Simulation summary

compound  case  theory  remark  segregation energy from a substitutional site in bulk Ir (negative if bound) [eV]
Ti segregated at the Σ9 (114)[11̄0] symmetric tilt grain boundary in fcc Ir  most compressed Ir substitutional site, solute coverage 1/1.25 nm⁻²  r2SCAN meta-GGA  this method missed its lab check  0.25